CuNi2Se4 (C2/m, no. 12) / r2SCAN+rVV10 / D(E) averaged from about 0.2 eV below to about 0.2 eV above EF: 0.584 states/eV per atom
MnS2 (manganese disulphide) (Fmm2, no. 42) / GGA-PBEsol / D(E) averaged from about 0.2 eV below to about 0.2 eV above EF: 0.542 states/eV per atom / Fermi velocity averaged over the Fermi surface: 2.661 10⁵ m/s / spin polarization near EF: 88.99 % / largest local magnetic moment (spin contribution): 1.163 μ_B; vs measured: MnS2 (Pa-3): ordered moment = 5 μB (for Mn, 4.2 K)